Simulation summary

formula & symmetry & case & theory & remark & formation energy [eV] \\
\hline
Pd$_6$ScMg & P4/mmm & neutral vacancy on the palladium sublattice (next to 8 Pd and 4 Sc), 32-atom cell, chemical potentials of the pure elements & DFT-PBEsol & - & 1.7 \\
ordered W$_{0.5}$Mo$_{2.5}$Al & P$\bar{4}$m2 & neutral vacancy on the tungsten sublattice, 32-atom cell, chemical potentials of the pure elements & rVV10 & doubtful: it includes the strain energy of another functional's geometry & 2.9 \\
Sr$_2$GeTe$_4$ & Ama2 & neutral vacancy on the tellurium sublattice (site 1 of 3), 28-atom cell, chemical potentials of the pure elements & PET-OMat-S (machine-learned potential) & - & 1.1 \\
AgGaTe2 & R3m & neutral Te-on-Ga antisite, 28-atom cell, from the pure elements & MACE-MPA-0 (machine-learned potential) & - & 1.0 \\
In8P6AsSb & Pm & neutral P vacancy (site 6 of 6), 32-atom cell, from the pure elements & DFT-HSE06 & doubtful: it includes the strain energy of another functional's geometry & 2.6 \\
Al$_6$AgNiTi$_4$ & Imm2 & neutral silver-on-titanium antisite (next to 8 Al, 2 Ni and 2 Ti), 24-atom cell, chemical potentials of the pure elements & r2SCAN+rVV10 & doubtful: it includes the strain energy of another functional's geometry & 1.9 \\
SnGaInAu$_3$ & P2$_1$/m & neutral tin-on-gallium antisite, 24-atom cell, chemical potentials of the pure elements & OFR2 & doubtful: it includes the strain energy of another functional's geometry & 0.3 \\
CuRb$_4$Si$_2$O$_7$ & P$\bar{1}$ & neutral oxygen self-interstitial, 28-atom cell, chemical potentials of the pure elements & DFT-r2SCAN & - & 0.9 \\